First-principles data

[HSE06] Mo5Ta3C4N4 [#8]: density of states within about 0.4 eV of the Fermi energy = 0.247 states/eV per atom
[r2SCAN] ordered Hf0.5Ti0.5Al1.875Ga0.125 [#44], two dopants in close proximity: density of states within about 0.4 eV of the Fermi energy = 0.368 states/eV per atom, defect–defect interaction energy (negative if attractive) = 0.038 eV
[HSE06] Al4CuCo2Ru [#12], substitutional Mn on the Co site, 1 out of 8: density of states within about 0.4 eV of the Fermi energy = 0.220 states/eV per atom
[r2SCAN+D3(BJ)] MoSi [#129], neutral Si monovacancy, periodic cell with 32 atoms: density of states within about 0.4 eV of the Fermi energy = 0.369 states/eV per atom
[vdW-DF-cx] CuCo6Ti5 [#71]: density of states within about 0.4 eV of the Fermi energy = 0.889 states/eV per atom
[SG4] IrRh3Ge4 [#6]: density of states within about 0.4 eV of the Fermi energy = 0.483 states/eV per atom
[PBEsol] ZnAgIrLa2 [#2]: density of states within about 0.4 eV of the Fermi energy = 0.703 states/eV per atom
[r2SCAN+D3(BJ)] Ti3ZrN [#221], neutral Zr-on-Ti antisite, periodic cell with 40 atoms: density of states within about 0.4 eV of the Fermi energy = 0.898 states/eV per atom